MS0 predicts that a (0001)-oriented La2Se3 surface [R-3c, rhombohedral] (film thickness 13.0 Å) (remark: doubtful: it includes the strain energy of another functional's geometry) has an E_surf of 0.3 J/m².